We ran scalar-relativistic PBE0 on an isolated pair of neutral Ge and Xe atoms (lowest electronic state found, relative to the separate atoms) (remark: not checked against measurements) and found that its interaction energy at a separation of 0.3 Å is 10207.3 eV, its interaction energy at a separation of 0.35 Å is 6914.7 eV, its interaction energy at a separation of 0.4 Å is 4851.5 eV, its interaction energy at a separation of 0.45 Å is 3412.7 eV, its interaction energy at a separation of 0.5 Å is 2467.1 eV and its interaction energy at a separation of 0.6 Å is 1393.8 eV.

We ran ωB97M-V/SMD//B3LYP-D4 on the SiH2(OH)-Si(GeH3)3/HF2⁻ etch reaction (SiGe cluster model, Si-Si bond breaking, aqueous) (with 3 extra explicit water molecules and 1 M etchant, via an associative route) (remark: this method missed its lab check) and found that its G(product complex) − G(separated reactants) at 25 °C is -94.7 kJ/mol.

We ran r2SCAN with HSE06 band edges on Ag on Ti's site in rutile TiO2 in P42/mnm (with the pure elements as reservoirs) (remark: not checked against measurements) and found that its formation energy for EF in the middle of the band gap is 10.42 eV and its equilibrium charge state for a mid-gap Fermi level is -2 e.

When randomly placed Si atoms on W sites in tungsten disilicide (WSi2) in #139 (17% of W sites, equivalent to 5.8 per 100 total lattice sites) is calculated with DFT-PBEsol, the ρ_calc is 8.68 g/cm^3 and the ΔV/V0 vs. the defect-free crystal with equal site count (uncertainty ≥ 0.5 percentage points) is 1.7 %.

When an Ir interstitial defect (Ir_i) in gallium nitride (GaN) (minimum-energy configuration at every charge state) is calculated with DFT-HSE06 (remark: not checked against measurements), the lowest eigenvalue of the elastic dipole tensor in charge state 0 (positive for lattice expansion) is 24.0 eV, the middle principal value of the elastic dipole tensor Pij at q = 0 (positive = expands the crystal) is 27.8 eV and the largest principal value of the elastic dipole tensor in charge state 0 (positive for lattice expansion) is 33.7 eV.

We ran r2SCAN ΔSCF on a C interstitial defect (C_i) in monoclinic hafnium oxide (charge +2, atom: Hf with 7 O at 2.02 to 2.25 Å and 1 C at 2.62 Å, 2.6 Å from the defect) (remark: such values missed their lab check, which had only other elements; the frozen core may make Hf's shifts 10 to 20% too large) and found that its Hf 4f core-level shift relative to the perfect crystal is 0.80 eV, its initial-state term of ΔEB(Hf 4f) (defective minus perfect crystal) is 0.81 eV and its final-state relaxation contribution to the Hf 4f BE shift from the perfect-lattice value is -0.01 eV.

When the etch step (*O)Si(OH)3 + H2O(g) → *OH + Si(OH)4(g) (H2O breaking the last Si-O back bond, with a neighbouring group of the surface as the proton's relay; once the site has reacted with 2 H2O) on hydroxylated α-cristobalite SiO2(101) (4.9 OH/nm², single silanols) (lateral cell size: 1.63 nm²) is calculated with r2SCAN+rVV10, the theoretical electronic gap of the starting thin slab model, counting surface states is 6.64 eV, the theoretical electronic gap of the thin slab model at the TS geometry, counting surface states is 5.68 eV and the theoretical band gap Eg of the thin slab after reaction (surface states included, any gas-phase product removed) is 6.47 eV.

We ran B2GP-PLYP-D3(BJ)//ωB97X-D3(BJ) on the gas-phase dissociative electron attachment e⁻ + BMeBr → BBr⁻ + CH3 (remark: not checked against measurements) and found that its thermochemical onset at 0 K is 2.70 eV.

We ran transition-state theory on HSE06-D3(BJ)//r2SCAN+rVV10 on the reaction O-H* + MoCl5 → O-MoCl4* + HCl at a full inhibitor layer of (dimethylamino)trimethylsilane (bound by SiMe3(NMe2) + H* → SiC3H9* + C2H7N; 2.5 per nm²), less one molecule per cell, on a-Si2N2O with NH2, OH and NH surface densities of 1.7, 3.4 and 3.4 nm⁻² (lateral cell area 1.18 nm², under 10 Pa of gas) (remark: not checked against measurements; an unconfirmed saddle; its edge-sharing tetrahedra may be unusually reactive; its electronic state is in doubt; one patch of a glass that a learned potential made; the slab has a lower form; with estimated vibrations) and found that its Arrhenius activation energy of the reaction from the adsorbed state at 400 °C is 0.35 eV and its log10 of the rate constant from the adsorbed state in s⁻¹ at 400 °C is 6.7.

When an In atom (bonded to 6 O; 3.93 Å from the defect) at an O vacancy (charge +2; the missing O was bonded to 2 In and 2 Ga; nearest metals Ga at 2.2 Å, In at 2.6 Å, In at 2.7 Å, Ga at 2.7 Å and Ga at 3.4 Å) in a-InGaO (In:Ga = 2:1) is calculated with LAK on r2SCAN geometries (remark: such values missed their lab check, which had only other elements; a learned potential made the glass), the indium-115 quadrupolar coupling C_Q is 192 MHz.

When O-deficient, Sb-doped monoclinic ZrO2 (P21/c), 12.5% of cation sites holding Sb and 3.12% of O sites empty for charge neutrality (unstressed, disorder represented by a single Zr28Sb4O62 quasirandom cell) is calculated with DFT (LDA) (remark: not checked against measurements), the ε∞ (mean) is 5.59.

When the polar o-phase of Hf0.5Zr0.5O2 (Pca2_1) with Si substituting 6.25% of the cations and 1.56% of the O sites left vacant without charge compensation (unstressed, disorder represented by a single Hf15Zr15Si2O63 quasirandom cell) is calculated with r2SCAN+rVV10, the average Bader charge per Si atom is 2.68 e, the average Bader charge per Hf atom is 2.73 e, the average Bader charge per Zr atom is 2.67 e and the average Bader charge per O atom is -1.37 e.

When the jump of one solute Re atom into a neighboring Nb vacancy in niobium (Nb) in #229 (hop length 2.86 Å, hop vector (0.5, 0.5, 0.5) in units of the lattice vectors a, b, c) is calculated with RPBE + a wind-force scattering model (remark: the same calculation in r2SCAN missed its lab check; its sign is often wrong in transition metals), the electron-wind parameter K = ρZ_wind for I ∥ jump vector, counted negative when the wind drives the atom along the electron flow is 105 micro-ohm cm.

When the electron-attachment-induced fragmentation of vapor-phase HOCO into CO2⁻ and neutral H (parent molecule: hydroxyformyl radical) is calculated with CCSD(T)//ωB97X-D3(BJ) (remark: not checked against measurements), the thermochemical onset at 0 K is 0.50 eV.

We ran RPBE + defect scattering theory on off-center N on Al's site in rhodium aluminide (RhAl) in #221 (remark: not checked against measurements) and found that its dilute-limit defect resistivity per at.% is 39.0 μΩ cm per at.%.

When tricarbonyl(2,3-dimethylbutadiene)ruthenium adsorbed on a full inhibitor layer of aniline (bound by aniline → C6H6N* + ½ H2; 5.4 per nm²), less one molecule per cell, on bare Cu(111) (1.48 nm² cell) is calculated with transition-state theory on optB88-vdW//r2SCAN+rVV10 (remark: not checked against measurements; with estimated vibrations), the log10(k_des/s⁻¹) for molecular desorption at 150 °C is 11.8.

We ran B2GP-PLYP-D3(BJ)//ωB97X-D3(BJ) on the appearance of O⁺ from gaseous SiOF under electron impact (co-products: SiF + 2 e⁻) (remark: not checked against measurements) and found that its thermochemical onset at 0 K is 19.30 eV.

We ran r2SCAN+rVV10 on a free-standing Hf0.5Zr0.5O2 slab (parent phase: monoclinic P21/c, orientation: (-101), cation layers: 8) (hafnium planes alternating with zirconium planes, each surface carrying 1 NH in place of 1 O per 35 Å² cell) (remark: not checked against measurements; sensitive to the arrangement of H; the k-mesh can miss a band edge) and found that its E_vac − E_CBM(bulk) averaged over both faces is 2.08 eV.

When a N interstitial defect (N_i) in wurtzite cadmium sulfide in #186 is calculated with r2SCAN+rVV10 (remark: the spin is unsure; a lower state may be missing), the unpaired electron number in the q = +1 state is 2, the unpaired electron number in the q = 0 state is 1, the unpaired electron number in the q = -1 state is 0.0, the local magnetic moment on the N atom in charge state +1, within its PAW sphere is 0.70 Bohr magnetons and the local magnetic moment on the N atom in charge state 0, within its PAW sphere is 0.48 Bohr magnetons.

When the gas-phase fragmentation of precursor ion Sb(NH2)2⁺ to product ion Sb(NH2)⁺ and neutral NH2 is calculated with ωB97M-V//ωB97X-D3(BJ) (remark: not checked against measurements), the dissociation energy (T = 0 K) is 3.49 eV.

When IrF6 on the (211) surface of iridium is calculated with detailed balance with unit sticking on optB88-vdW//rev-vdW-DF2 (remark: the same calculation in rev-vdW-DF2 missed its lab check on binding energies; some starts fell apart, so it may be short-lived), the log10 of the rate constant for desorption in s⁻¹ at 200 °C is -15.7, the log10 of the rate constant for desorption in s⁻¹ at 300 °C is -10.2 and the log10 of the rate constant for desorption in s⁻¹ at 400 °C is -6.3.

We ran CCSD(T)//ωB97X-D3(BJ) on the gas-phase dissociative ionization e⁻ + CF3OCHF2 → CF3OCF2 + H⁺ + 2 e⁻ (parent molecule: difluoromethyl trifluoromethyl ether) and found that its thermochemical onset at 0 K is 18.08 eV.

When tetrakis(dimethylamido)hafnium adsorbed on a full inhibitor layer of hexafluoroacetylacetone (enol) (bound by Hhfac → C5HO2F6* + ½ H2; 2.0 per nm²), less one molecule per cell, on bare W(110) (1.48 nm² cell) is calculated with r2SCAN+rVV10, the shortest adsorbate–surface H–W distance (H of the adsorbate, W of the surface) is 2.07 Å, the height of the precursor Hf atom above the topmost heavy atom of the undisturbed layer is 1.1 Å and the net charge of the adsorbed molecule by Bader charge analysis is 0.18 e.

When the aqueous cleavage of the Si-O bond of Si(OH)3-OB(OH)3⁻ (a cluster model of borosilicate glass) by HF with H3O⁺ (3 additional explicit water molecules, 1 M preassociated etchant, associative pathway) is calculated with LC-ωPBE-D3(BJ)/SMD//B3LYP-D4 (remark: this method missed its lab check), the ΔG for forming the fourth intermediate, an adduct, from the isolated reactants at 25 °C is -20.9 kJ/mol, the Gibbs free energy of the fifth transition state (Si–O bond cleavage) relative to the separated reactants at 25 °C is -4.1 kJ/mol and the G(product complex) − G(separated reactants) at 25 °C is -37.9 kJ/mol.

We ran r2SCAN+rVV10 on Pca2_1 Hf0.5Zr0.5O2:(Y,Ce) with 12.5% Y and 6.25% Ce on the cation sublattice and 3.12% charge-compensating V_O on the O sublattice (no applied stress, one quasirandom Hf13Zr13Y4Ce2O62 supercell, single-domain homogeneous reversal, Pbcm-mediated, O crossing from one side of the cation planes to the other) (remark: the polar phase is strongly distorted; a more distorted form of the stress-free polar phase is lower) and found that its saddle-point volume per cation site is 34.21 Å^3 and its theoretical energy gap (at the transition state) is 2.18 eV.

When t-phase Hf0.5Zr0.5O2 (P42/nmc) with 6.25% Al (cation-site basis) and 1.56% compensating O vacancies (O-site basis) (epitaxial constraint: polar phase (111), biaxial strain +1%, orientation of lowest energy for this phase, 1 SQS, Hf15Zr15Al2O63) is calculated with HSE06 on r2SCAN+rVV10 geometries (remark: not checked against measurements; the tetragonal cell is distorted, and is tetragonal only on average), the highest occupied level relative to that of the polar Pca2_1 film, aligned at the anions is -0.09 eV and the conduction-band offset relative to the polar Pca21 film (anion-aligned) is 0.50 eV.

We ran DFT-r2SCAN on an In atom (bonded to 5 O; 3.52 Å from the defect) at interstitial H (charge +1; as a hydroxyl; nearest metals Zn at 2.5 Å, In at 2.6 Å, In at 2.6 Å, Zn at 2.6 Å and Zn at 2.9 Å) in a-InZnO (In:Zn = 1:1) (remark: not checked against measurements; a learned potential made the glass; includes a lasting rearrangement of the glass; without the cell's charged background, about 0.2 eV higher per unit of positive charge; with the core hole its sign may differ) and found that its initial-state In 1s core-level shift (CLS) from the mean In binding energy in the defect-free film is -0.01 eV and its In 1s binding energy shift in the initial-state approximation, relative to the same atom without the defect is 0.04 eV.

We ran DLPNO-CCSD(T)/CBS//B3LYP-D4 plus ωB97M-V/SMD solvation on the aqueous cleavage of the Si-N bond of SiH3-NHSiH3 (a cluster model of hydrogen-rich nitride or polysilazane) by water (3 further explicit waters, in pure water, associative path) (remark: this method missed its lab check) and found that its Gibbs energy change ΔG for forming the prereaction complex from the separated reactants at 25 °C is 24.3 kJ/mol, its G_rel of the 1st TS (Si–O formation with 4-fold H transfer, 25 °C, separated reactants as reference) is 110.4 kJ/mol, its ΔG for forming the first intermediate, an adduct, from the separate reactants at 25 °C is 13.5 kJ/mol, its ΔG_TS2 relative to the free reactants (Si-O bond forming, T = 25 °C) is 96.5 kJ/mol, its ΔG of the second intermediate vs. separated reactants (adduct, 25 °C) is 83.5 kJ/mol and its G(product complex) − G(separated reactants) at 25 °C is -3.3 kJ/mol.

When Rh(111) surface under thermal ALD of Rh with Rh(CH2CHCH2)(CO)2, CH3CH2I and H2 supplied in turn (doses: 10 Pa for 2 s then 100 Pa for 10 s then 100 Pa for 10 s, with 5 s purges) is calculated with a mean-field microkinetic model on r2SCAN+rVV10//rev-vdW-DF2 (worse than guessing on published processes) (remark: this model missed its lab check; the model has no sink for the precursor's carbon, so any that stays limits growth; the slab's lower magnetic state isn't used), the onset temperature of the ALD window in a scan from 50 to 400 °C is 125 °C.

When the H–Ge complex (H_i–Ge_Si) in silicon (Si) (M_tot = 1 μ_B at q = 0, M_tot = 0 μ_B at q = -1, metastable state at q = 0) is calculated with DD-r2SCAN (remark: one charge is never the lowest (negative U); such values missed their lab check), the PL FWHM (0 K, electron capture, initial charge 0) is 0.13 eV and the PL band width W(0 K) for hole capture by the -1 state is 0.10 eV.

When t-phase HfO2 (P42/nmc) with 6.25% Sc (cation-site basis) and 1.56% compensating O vacancies (O-site basis) (epitaxial constraint: polar phase (111), biaxial strain -3%, orientation of lowest energy for this phase, 1 SQS, Hf30Sc2O63) is calculated with DFT-PBEsol (remark: the same calculation in r2SCAN+rVV10 missed its lab check; the tetragonal cell is distorted, and is tetragonal only on average), the one third of the trace of the static dielectric tensor at fixed strain is 21.2, the clamped static out-of-plane κ for a fourfold axis about 55° to the film normal is 18.1, the lowest principal low-frequency permittivity at constant strain, electronic plus ionic is 16.6, the intermediate principal static dielectric constant (strain-clamped) is 20.7 and the ε_max^S (static, largest principal value) is 26.2.

When the reaction [C2H5O]* + MoCl5 → Cl* + [C2H5O]MoCl4 at a full inhibitor layer of ethanol (bound by EtOH + OH* → C2H5O* + H2O; 5.6 per nm²), less one molecule per cell, on OH-covered Cu2O(100) (5.6 bridging OH per nm²), a model for native Cu oxide (lateral cell area 1.43 nm², under 10 Pa of gas) is calculated with transition-state theory on optB88-vdW//r2SCAN+rVV10 (remark: not checked against measurements; from a constrained structure, not a true saddle; in the adsorbed product the ligand only bridges to the surface; other bonds change too; with estimated vibrations), the log10 of the backward rate constant (s⁻¹) at 400 °C is 7.0.